crystal & space group & system & method & remark & result \\
\hline
4H-SiC & P63mc & interstitial palladium atom (Pd_i) & hybrid DFT (HSE06) & a lower state may be missing; this method missed its lab check on levels & zero phonon line (electron capture at charge +1) 2.22 eV; relaxation energy (electron capture at charge +1) 0.45 eV; mean phonon energy (electron capture at charge +1) 72 meV; lower bound on the Huang Rhys factor (electron capture at charge +1) 6.2; classical barrier to nonradiative capture (electron capture at charge +1) 1.76 eV; emission peak if radiative (electron capture at charge +1) 1.78 eV \\
Cu & Fm-3m & tungsten diffusing by the vacancy mechanism, on the Cu sublattice, in a pair with one Cu vacancy & DFT (r2SCAN) & not checked against measurements & migration barrier (in all three dimensions) 1.15 eV; top of the highest hop in which the guest moves (above the lowest guest-vacancy pair) 1.15 eV; solute-vacancy binding energy (positive if they attract) 0.05 eV \\
amorphous InGaZnO4 with a low mass density of 5.24 g cm⁻³ & - & O atom (neighbours Ga at 1.87 Å (which has 4 O), Zn at 2.02 Å (3 O), In at 2.06 Å (4 O); 2.64 Å from the defect) at an O vacancy holding one H (charge +1; as H on metal; the missing O was bonded to 2 Ga and 1 Zn; nearest metals Ga at 1.7 Å, Zn at 1.8 Å, Ga at 2.8 Å, Zn at 3.4 Å and Ga at 3.7 Å) & HSE06 on r2SCAN geometries & such values missed their lab check; a learned potential made the glass; the structure isn't a minimum in HSE06; includes a lasting rearrangement of the glass & quadrupole coupling C_Q of ¹⁷O 6.90 MHz; field-gradient asymmetry η 0.43 \\
otherwise H-covered Si(001)-2×1 & - & reaction H2S(g) → SH* + H* (dissociative adsorption) at the two atoms of one dimer (bare Si and bare Si), 2.36 nm² cell & HSE06-D3(BJ)//r2SCAN+rVV10 with a ωB97M-V cluster correction & r2SCAN+rVV10 missed its lab check on barriers & activation barrier (from the adsorbed state) 0.19 eV; transition-state energy (relative to the separated reactants) -0.58 eV; reverse barrier (from an intermediate) 2.24 eV \\
gaseous Al(OMe)3 & - & name: trimethoxoaluminium & ωB97M-V//ωB97X-D3(BJ) & not checked against measurements & vertical ionization energy 10.33 eV; adiabatic ionization energy (the cation is rearranged) 9.01 eV \\
the reaction SiH4* + F* → SiH3* + HF* on Si-terminated C54-TiSi2(111) & - & - & harmonic transition-state theory on r2SCAN+rVV10//rev-vdW-DF2 & the same calculation in rev-vdW-DF2 missed its lab check on barriers; the barrier may be far too high, as the path may not begin at the reactant's lowest pose & log10 of the backward rate constant in s⁻¹ (300 °C, per site at unit coverages) 5.9 \\
In-Ga-Zn oxide (amorphous, 3:1:1 metal atomic ratio) & - & In atom (bonded to 5 O at 2.03 to 2.56 Å), undefected host, quenched structure no. 2 & r2SCAN with semicore states & such values missed their lab check, which had only other elements; a learned potential made the glass & quadrupole coupling C_Q of ¹¹⁵In -294 MHz \\
an isolated pair of neutral I and Xe atoms & - & lowest electronic state found & scalar-relativistic r2SCAN & - & highest occupied orbital energy (1.4 Å apart) -1.53 eV; highest occupied orbital energy (1.5 Å apart) -2.20 eV; highest occupied orbital energy (1.6 Å apart) -2.16 eV; highest occupied orbital energy (1.8 Å apart) -2.08 eV; highest occupied orbital energy (2 Å apart) -2.37 eV; highest occupied orbital energy (2.2 Å apart) -3.34 eV \\
W(CO)6 on chlorine-terminated monoclinic HfO2(-111) with terminal and bridging Cl densities of 2.3 and 6.9 per nm² & - & undissociated, 0.76 molecules/nm² & r2SCAN+rVV10 & - & shortest nonbonded distance from adsorbate O to surface Cl 3.20 Å \\
atomic H on adsorbate-free rutile SnO2(110) & - & surface concentration 0.78E14 cm-2 & r2SCAN+rVV10 & not checked against measurements; a self-trapped state could be lower; the gap nearly closes, so it's sensitive to the cell and method; depends on the slab's thickness & adsorption energy (negative if bound) -3.64 eV; adsorption energy (against half a free H2 molecule) -1.30 eV \\
gaseous ZnH(NEtMe) & - & name: (ethylmethylamido)hydridozinc & ωB97M-V//ωB97X-D3(BJ) & - & N 2p share of the orbital emptied by vertical ionization 75 %; H 1s share of the orbital emptied by vertical ionization 18 %; root-mean-square radius of the orbital emptied by vertical ionization 1.5 Å \\
NH3* → NH2* + H* on Cp-precovered Mo(110) (2.3 Cp/nm²) & - & periodic surface cell of 1.75 square nanometres & RPBE//rev-vdW-DF2 & any barrier to entering the layer is left out & energy of the transition state relative to the gas-phase reactant 0.63 eV \\